Calculated properties

[DFT (r2SCAN)] NaLuW2O8 [P-3m1]: formation energy = -2.66 eV per atom
[DFT (r2SCAN)] K2Pd3F12 [P-1]: largest atomic moment = 1.35 μB, magnetisation = 0.00 T, lead of parallel spins over the best other order = -6.3 meV per magnetic atom
[DFT (r2SCAN)] BP3N6 [P21]: formation energy = -0.40 eV per atom
[PBE+U] CrO [P42/mmc]: calculated band gap = 1.95 eV
[DFT (PBE)] Mn2CrSi [Fm-3m]: volume = 10.9 Å³ per atom
[DD-r2SCANH with spin-orbit coupling] thallium zinc phosphate [P21]: excess of the least direct gap over the band gap by DD-r2SCANH = 0.15 eV
[DFT (r2SCAN)] YRh2Ga2 [I4/mmm]: formation energy = -0.88 eV per atom
[optB86b-vdW] Na4AgBr5 [R-3m]: volume = 25.8 Å³ per atom
[r2SCAN+U+rVV10] CsCoCl3 [P63/mmc]: net magnetic moment = 0.00 μB per atom
[r2SCAN+U] Cs2FeAuF6 [P4/mmm]: volume = 18.6 Å³ per atom
[HSEsol] TlCaI3 [Cmcm]: calculated band gap = 4.00 eV
[hybrid DFT (HSE06)] Ba2La6O11 [R-3m]: calculated band gap = 4.47 eV